[DFT-PBEsol] pyrite-type NiS2 (Pa-3), (001) surface, 8.3 Å film: vacuum work function = 4.9 eV
[DFT (r2SCAN)] In3 N4 Y1 (Pm3̄m, #221), C substituting for N (C(N)) (next to 4 In and 2 Y), 1 of 16 replaced: a-axis lattice constant = 4.742 Å, ⟨d⟩ from the doped site to its 6 NNs = 2.376 Å, relative variation of the volume per atom = 0.629 %
[PW91] ScGaAl2O6 (R3) (remark: doubtful): hole eff. mass (directional harmonic avg.) = 4.502 mₑ
[HSE06@PBE] rutile magnesium difluoride(101) surface, slab thickness = 5.2 Å: electron affinity χ = 2.0 eV
[DFT (LDA)] Bi5 Sb1 Se1 Te5 (P3m1, #156): mixing enthalpy with respect to P3m1 Bi₆Te₅Se and P3m1 Sb₆Te₅Se = 5.147 meV atom⁻¹
[PBE+D3(BJ)] S1 Sb2 Se1 Te1 (R3m, #160): formation energy from the elements = -0.2 eV atom⁻¹
[optB86b-vdW] Ta1 Ti1 (Cmmm, #65): computed E_gap = 0.0 eV
[DFT-PBE] Hf1 O4 Ta1(112̄0) surface (R3̄m, #166), slab thickness = 7.1 Å: vacuum work function = 2.8 eV
[DFT (r2SCAN)] HfPd2 (I4/mmm): a-axis lattice constant = 3.398 Å, c-axis length = 8.719 Å [expt.: a = 3.4 Å (MoSi2 type)]
[DFT-PBE] Fe2CoNi (Imm2): average DOS within approximately ±0.2 eV of the Fermi level = 1.001 states/eV per atom, Fermi velocity averaged over the Fermi surface = 2.516 10⁵ m/s, spin polarization near E_F = -53.74 %, maximum site-projected spin moment = 2.472 Bohr magnetons
[DFT-PBE] rocksalt titanium(III) nitride(001) surface (Fm3̄m, #225), slab thickness = 8.5 Å: average DOS within approximately ±0.2 eV of the Fermi level = 0.532 states/eV per atom
[MACE-MPA-0 (machine-learned potential)] C4 Mo3 W1 (Imm2, #44): V/N = 10 Å³/atom
[PET-MAD-S 1.6 (machine-learned potential)] Ge4 Se1 Te3, 2D form (remark: doubtful: it relaxed to a cell whose proportions differ from the given one's by over 8%): formation energy from the elements = 0.0 eV atom⁻¹
[MACE-MPA-0+D3(BJ) (machine-learned potential)] Hf4 S10 Zr1 (C2/m, #12), 2D form, 1 ML: cleaving energy = 0.4 J m⁻²
[DFT (r2SCAN)] In2 N5 Sc3 (R3̄m, #166): computed E_gap = 1.6 eV
[SevenNet-l3i5 (machine-learned potential)] Al2 As1 Ga2 In1 Sb4 (Cm, #8): isotropic shear modulus μ (Hill approximation) = 18.42 GPa, Hill Young's modulus E_H = 48.28 GPa, highest phonon frequency at q = 0 for the cell used in the calculation = 301.4 cm^-1, mixing enthalpy with respect to Cm InGa₂Al₂Sb₅ and Cm InGa₂Al₂As₅ = 12.27 meV atom⁻¹
[DFT (LDA)] copper dibromide (CuBr₂) (C2/m, #12), Al substituting for Cu (Al(Cu)), 25% Al-doped, under -0.8% (001) epitaxial strain (remark: doubtful: the average over energy may be far from the value at the Fermi level itself, and can even change the other way): average DOS within approximately ±0.4 eV of the Fermi level = 0.521 states/eV per atom
[DFT (LDA)] L21 NbRu₂Al(110) surface, slab thickness = 8.6 Å: average DOS within approximately ±0.2 eV of the Fermi level = 0.569 states/eV per atom
[DFT-PBE] Al4 Cu1 Pt1 (I422, #97): V/N = 16 Å³/atom
[DFT-PBEsol] As2Se3, sheet: E_vac − E_VBM = 5.2 eV
[DFT (LDA)] Mo1 Nb1 S1 Se3 (P3m1, #156) (remark: doubtful): average DOS within approximately ±0.4 eV of the Fermi level = 0.404 states/eV per atom
[DFT (LDA)] Al1 Ga1 N2(100) surface (Pmn2₁, #31), slab thickness = 4.7 Å: electron affinity χ = 4.1 eV
[DFT-PBEsol] Cd1 Mg10 Pb1(101̄0) surface (P6̄2m, #189), slab thickness = 14.3 Å: mean nearest-neighbour (NN) spacing = 3.075 Å, height difference between the highest and lowest nuclei in the film = 12.86 Å, closest atom–atom distance = 2.983 Å
[PET-OMat-S (machine-learned potential)] Cr1 Mo1 O12 Re2, 2D form: mixing energy relative to isostructural ReMoO₆ and ReCrO₆ sheets = -37.08 meV atom⁻¹